Simulation summary

According to r2SCAN, crystalline InGaZnO₄ (R3m) at a substitutional V doping level of 1.4×10²¹/cm³ (Ga-site fraction 11.1%) (crystal with Ga and Zn in separate layers, periodic array of neutral dopants, at the undoped r2SCAN lattice, a competing form, site symmetry m) (remark: not checked against measurements) has an energy relative to the preferred form with site symmetry m of 0.00 eV, a mean V nearest-neighbour bond length of 1.959 Å, a min. NN distance of V of 1.921 Å, a longest bond distance from V to its first coordination shell of 2.060 Å, a V off-centering distance of 0.07 Å and a spin magnetic moment per dopant atom of 1.93 μ_B.
According to r2SCAN, Cl-doped anatase TiO₂ (I41/amd) with 1.56% of the O sites substituted (9.1×10²⁰ cm⁻³) (periodic array of neutral dopants, at the undoped r2SCAN lattice, a competing form, site symmetry mm2) (remark: not checked against measurements) has an energy relative to the preferred form with site symmetry m of 0.12 eV, a mean Cl nearest-neighbour bond length of 2.338 Å, a min. NN distance of Cl of 2.266 Å, a longest bond distance from Cl to its first coordination shell of 2.481 Å and a Cl off-centering distance of 0.44 Å.